Q: What does rev-vdW-DF2 give for the gas-to-solid reaction forming one W(s) from WCl$_5$(g) and 5/4 N$_2$H$_4$(g), with 5/4 N$_2$(g) and 5 HCl(g) as by-products (remark: this method missed its lab check, putting depositions too far uphill)?
A: The ΔE$_{rxn}$ (electronic) is 0.44 eV, the free energy of reaction, ΔG$_r$, at 200 °C and a partial pressure of 1 bar for each gas is -2.65 eV, the free energy of reaction, ΔG$_r$, at 300 °C and a partial pressure of 1 bar for each gas is -3.17 eV and the free energy of reaction, ΔG$_r$, at 400 °C and a partial pressure of 1 bar for each gas is -3.69 eV.

Q: What does DFT (PBEsol) give for an adsorbed silicon atom on the Si-terminated surface of (112)-oriented C11b WSi$_2$ (terminating atoms displaced, lowest energy found at the periodicity of the truncated bulk) (remark: the same calculation in r2SCAN missed its lab check on pure metals' adatoms; this form of the face wouldn't be stable in equilibrium)?
A: The migration barrier parallel to [11$\bar{1}$] is 0.91 eV and the activation energy for migration across [11$\bar{1}$] is 0.59 eV.